With DFT-HSE06, we obtain for C_O with an additional F near the a-SiO2/a-InGaZnO4 interface, model 2 (6.6 Å into the amorphous InGaZnO4 from interface 1) (remark: one site in one model; the glass itself may hold the carrier; includes a wider rearrangement of the stack; an unsure charge correction; this method missed its lab check) an E(+5/+3) − EV, with EV of amorphous InGaZnO4 of 2.47 eV.

Calculations on Zn_Hf near the a-HfO2/a-InGaZnO4 interface (0.5 Å into the amorphous HfO2 from interface 2, at a site bonded to 8 O) with DFT-HSE06 (remark: one site in one model; a metastable level; this method missed its lab check) yield an E(-1/-2) − EV, with EV of amorphous InGaZnO4 of 1.78 eV, a conduction band minimum of amorphous InGaZnO4 minus the (-1/-2) charge transition level of 0.84 eV, an E(-1/-2) − EV, with EV of amorphous HfO2 of 1.27 eV and a conduction band minimum of amorphous HfO2 minus the (-1/-2) charge transition level of 4.29 eV.

With DFT-r2SCAN, we obtain for C on O's site with added F near the interface of amorphous Al2O3 on amorphous InGaZnO4 (6.3 Å into the amorphous InGaZnO4 from interface 2) (remark: one site in one model; the glass itself may hold the carrier; includes a wider rearrangement of the stack; its depth differs with its charge; the same calculation in HSE06 missed its lab check) an E(+5/+3) − EV, with EV of amorphous InGaZnO4 of 1.22 eV.